DFT results

OH-terminated m-HfO<sub>2</sub>(001) (7.6 bridging OH nm⁻²), N atom (bonded to N) of intact adsorbed N2O, adsorbate coverage of 0.95 per nm² | r2SCAN ΔSCF on r2SCAN+rVV10 geometries (remark: not checked against measurements) | initial-state part of the N 1s shift (relative to N bonded to N in gaseous N2O) 0.82 eV
wurtzite GaN, Ir-on-Ga substitution (Ir<sub>Ga</sub>), charge +2, atom: N with 1 Ir at 1.93 Å and 3 Ga at 2.02 Å, 1.9 Å from the defect | r2SCAN ΔSCF (remark: such values missed their lab check) | initial-state part of the N 1s shift (relative to the perfect crystal) 2.18 eV